First-principles data

* alpha-Ca$_{2}$SiO$_{5}$H$_{2}$ (001) surface, top layer half a layer of O, then H, O, Si, Ca, 2 O and H, from the bulk band edges: r2SCAN meta-GGA IP 6.78 eV
* Hf$_{4}$Ca$_{3}$SrO$_{12}$ (Pm), Ce replacing Ca, Wyckoff 1b, (x, y, z) = (0.98, 0.5, 0.91): HSE06 hybrid DFT (2+/1+) thermodynamic transition level above the valence band edge 2.26 eV, (2+/1+) thermodynamic transition level below the conduction band edge 3.81 eV, (1+/0) thermodynamic transition level above the valence band edge 6.02 eV, (1+/0) thermodynamic transition level below the conduction band edge 0.05 eV
* Ba$_{2}$LaC$_{3}$O$_{9}$F (100) surface (P2$_{1}$/m), top layer 2 O, then O, from the bulk band edges: r2SCAN meta-GGA IP 6.07 eV
* YPSe3S (P-1), interstitial Y: HSE06 hybrid DFT (remark: further charges may be stable) (3+/1+) thermodynamic transition level above the valence band edge 0.73 eV, (3+/1+) thermodynamic transition level below the conduction band edge 1.42 eV
* zircon (ZrSiO$_{4}$), Al-N pair (Al$_{\mathrm{Si}}$–N$_{\mathrm{O}}$): HSE06 hybrid DFT (remark: Al_Si–N_O(+6) has rearranged away from the named sites; Al_Si–N_O(+6) may not be converged; shallow levels aren't counted) highest stable charge state 6 e
* HoRh2Si2 (I4/mmm), (101) surface, ending in Rh over Si: r2SCAN meta-GGA work function 4.80 eV
* ordered Mg$_{0.6}$Hg$_{0.4}$Se (1110) surface (I$\bar{4}$m2), top layer Mg$_{3}$Hg$_{2}$Se$_{5}$, then Mg$_{3}$Hg$_{2}$Se$_{5}$: r2SCAN+rVV10 theoretical E$_{g}$,surf 0.98 eV
* hexagonal La$_{2}$O$_{3}$ (P$\bar{3}$m1), Ge-H pair (Ge$_{\mathrm{La}}$–H$_{\mathrm{i}}$): r2SCAN meta-GGA (remark: the host may rearrange around Ge_La–H_i(0)) pairing energy ((Ge$_{\mathrm{La}}$–H$_{\mathrm{i}}$)$^{0}$ from Ge$_{\mathrm{La}}^{1+}$ + H$_{\mathrm{i}}^{1-}$, positive = bound) 0.98 eV
* FeCu$_{2}$SiS$_{4}$ (110) surface (Pmn2$_{1}$), top layer FeS, then CuS: r2SCAN meta-GGA magnetic moment within the atomic spheres of the uppermost Fe atoms 3.24 μB
* SrMgP3O2N5 (P21/c), S on N's site, site 4e at 0.01 0.7 0.8: r2SCAN with HSE06 band edges zero-phonon line (ZPL) for hole capture at q = -1 3.69 eV, E$_{rel}$ (h⁺ capture at q = -1) 2.01 eV, average vibrational quantum for hole capture by a center of charge -1 59 meV, classical barrier height E$_{b}$ for nonradiative h⁺ capture at q = -1 0.35 eV, emission peak energy for radiative hole capture in charge state -1 1.68 eV, full width at half maximum of the emission band at 300 K for hole capture at charge -1 0.90 eV
* Ni2Ta9S6 (P-62m), dilute Al solute: r2SCAN meta-GGA (remark: it replaces Ni; with a chemical potential of -0.58 eV for the replaced atom) solution enthalpy referenced to the pure solute element -0.02 eV
* Co$_{2}$LaAsN (Cmcm): r2SCAN meta-GGA net magnetization 0.00 μB/atom
* ordered ZnTe$_{0.5}$S$_{0.5}$ (Cm), N replacing Te, Wyck. 2a, frac. coords. 0.43 0 0.79, most defect-favoring growth limit: r2SCAN with HSE06 band edges defect formation energy of the 0 charge state for E$_{F}$ at the valence band edge 2.63 eV, defect formation energy of the -1 charge state for E$_{F}$ at the valence band edge 2.67 eV
* γ-InSe, interstitial H atom: r2SCAN+rVV10 with HSE06 band edges zero-phonon line (ZPL) for electron capture at q = 0 0.83 eV, structural relaxation energy after a defect of charge 0 captures an electron 0.13 eV, luminescence peak if a centre of charge 0 captures an electron radiatively 0.70 eV, luminescence band width at 300 K for capture of an electron by the defect with charge 0 0.19 eV
* RbSb2(PO4)(SO4)2 (P-1), (011) surface, ending in Rb over O: r2SCAN meta-GGA out-of-plane displacement of outer rubidium atoms (positive away from the slab centre) -0.41 Å
* Ni$_{0.238}$Mg$_{1.762}$Si (Fm$\bar{3}$m), chemically disordered alloy: r2SCAN meta-GGA (remark: The cell didn't keep the structure that is given, since its atoms moved up to 1.0 Å from their sites, so its values are those of a distorted form) enthalpy of formation -0.12 eV/atom
* Ga$_{2}$CuAsS$_{2}$ (I$\bar{4}$m2), S antisite on the As site: r2SCAN with HSE06 band edges (1+/0) thermodynamic transition level above the valence band edge 1.15 eV, (1+/0) thermodynamic transition level below the conduction band edge 0.02 eV
* Sn$_{2}$NiBaGe (101) surface (I4mm), top layer half a layer of Ba, then Sn and Ni: r2SCAN meta-GGA work function 2.69 eV
* alpha-V$_{2}$Zn$_{2}$O$_{7}$ (C2/c): r2SCAN meta-GGA NN V–O separation 1.66 Å, NN Zn–O separation 1.94 Å
* LaZnSbO (P4/nmm), (101) surface, ending in La over ZnO, from the bulk band edges: r2SCAN meta-GGA EA 2.57 eV
* chalcopyrite AlLiTe$_{2}$, Si replacing Al: r2SCAN+rVV10 with HSE06 band edges no. of unpaired e⁻ (charge +1) 0.00, no. of unpaired e⁻ (charge 0) 1, no. of unpaired e⁻ (charge -1) 0.00
* Pb$_{2}$RaI$_{6}$ (C2/m): HSE06 hybrid DFT theoretical 1L band gap 3.56 eV
* CdGa4Sb4Se (R3m), Si on Ga's site, site 3a at 0 0 0.6: r2SCAN+rVV10 with HSE06 band edges (1+/0) thermodynamic transition level above the valence band edge 0.79 eV, (1+/0) thermodynamic transition level below the conduction band edge 0.01 eV
* BaNiO2 (Cmcm), Ni vacancy: r2SCAN with HSE06 band edges (remark: further charges may be stable) no. of unpaired e⁻ (charge -1) 1, no. of unpaired e⁻ (charge -2) 0.00